Computed values

r²SCAN+rVV10 gives Mg2Ga2Te5 (space group P-3m1) a magnetic moment per atom of 0.00 μB per atom.
r²SCAN+rVV10 gives Bi2(SeO3)2(SeO4) (space group C2/c) a magnetic moment per atom of 0.00 μB per atom.